{"compound": "sapphire (Al2O3)", "system": "Y–vacancy complex (Y_{Al}–Vac_{O}), net spin moment: 1 μB for charge -1, 0 μB for charge -2", "method": "HSE06 hybrid DFT", "remark": "the spin is unsure", "(2-/-) level relative to the valence band maximum [eV]": 7.80, "(2-/-) level's depth below the conduction band minimum [eV]": 0.31}
{"compound": "4H-CSi", "space_group": "#186", "system": "O–H complex (O_{C}–H_{i}), quasi-cubic (k) C site, total magnetic moment 0 μB for q = +1 and 1 μB for q = 0, metastable configuration for q = +1", "method": "HISS", "remark": "this method missed its lab check", "(0/+) level relative to the valence band maximum [eV]": 3.23, "(0/+) level's depth below the conduction band minimum [eV]": 0.45}
{"compound": "monoclinic HfO2", "space_group": "P21/c", "system": "S on O's site next to Ta on Hf's site, in its lowest form at each charge", "method": "HSE06 hybrid DFT", "remark": "not checked against measurements", "(-/0) level relative to the valence band maximum [eV]": 4.89, "pressure coefficient of ε(0/-1) − EV [meV/GPa]": 13, "pressure dependence of the (0/-1) level depth below EC, d(EC − ET)/dP [meV/GPa]": -12}
{"compound": "alpha-GaN", "system": "Li–Mn complex (Li_{Ga}–Mn_{Ga}), lowest formation energy configuration for each q", "method": "HSE06 hybrid DFT", "remark": "not checked against measurements", "(-/0) level relative to the valence band maximum [eV]": 1.27, "pressure coefficient of ε(0/-1) − EV [meV/GPa]": 10, "pressure dependence of the (0/-1) level depth below EC, d(EC − ET)/dP [meV/GPa]": 28}
{"compound": "monoclinic ZrO2", "space_group": "P21/c", "system": "Cu on Zr's site, net spin 1 μB at charge 0 and 0 μB at charge -1", "method": "DD-r²SCAN", "remark": "the spin is unsure", "(-/0) level relative to the valence band maximum [eV]": 1.49, "(-/0) level's depth below the conduction band minimum [eV]": 4.52}
{"compound": "rhombohedral FOY", "space_group": "#166", "system": "vanadium-on-Y substitution", "method": "DD-RSH-CAM", "remark": "less sure for a partly filled d or f shell; a charge may not be stable; the carriers may be the host's own; the host's gap may be too wide; this method missed its lab check", "(2-/-) level relative to the valence band maximum [eV]": 7.52, "(2-/-) level's depth below the conduction band minimum [eV]": 1.00, "(3-/2-) level relative to the valence band maximum [eV]": 7.74, "(3-/2-) level's depth below the conduction band minimum [eV]": 0.79}
{"compound": "diamond cubic Si", "space_group": "Fd-3m", "system": "S on Si's site next to interstitial O, net spin 0 μB at charge +2 and 1 μB at charge +1", "method": "DD-r²SCAN", "(+/2+) level relative to the valence band maximum [eV]": 0.38, "(+/2+) level's depth below the conduction band minimum [eV]": 0.76}
{"compound": "hexagonal La2O3", "system": "Ti-on-La substitution, total spin moment of 1 μB in the 0 charge state and 0 μB in the -1 charge state, with a metastable structure in the -1 charge state", "method": "r2SCAN meta-GGA", "remark": "the host itself traps this carrier about as well; this method missed its lab check", "(-/0) level relative to the valence band maximum [eV]": 4.20, "(-/0) level's depth below the conduction band minimum [eV]": 0.03}